First-principles data

We ran MACE-MPA-0+D3(BJ) (machine-learned potential) on PTaO₄ (space group Amm2, #38) and found that its θ_D^el is 357.1 K. We ran GGA-PBEsol on Ra₃CaO₄ (space group Cmmm, #65) and found that its θ_D^el is 246.8 K. When NiCuAl₂ (space group Fm-3m, #225) is calculated with GGA-PBEsol, the θ_D^el is 482.3 K. We ran MACE-MPA-0 (machine-learned potential) on Ni₂Cu₃Al₂ (space group C2/m, #12) and found that its θ_D^el is 396.2 K. When RbAuF₆ (space group R-3m, #166) is calculated with HSE, the θ_D^el is 139.9 K. We ran GGA-PBEsol on CoGaS (space group Pmn2₁, #31) and found that its θ_D^el is 459.1 K. When Sc₂O₂Se (space group P-3m1, #164) is calculated with AM05, the θ_D^el is 540.2 K. When AuSbSe₂ (space group R-3m, #166) is calculated with GGA-PBEsol, the θ_D^el is 180.6 K. When ZnPtO3 (space group R3c) is calculated with GGA-PBEsol, the θ_D^el is 437.6 K. When PbSiS₂Se₂ (space group C2, #5) is calculated with GGA-PBEsol, the θ_D^el is 150.8 K. We ran GGA-PBEsol on Cs₄AuLiAs₂ (space group C2/m, #12) and found that its θ_D^el is 112.1 K. We ran HSE on Sc₄PAsBi₂ (space group P2/m, #10) and found that its θ_D^el is 315.9 K.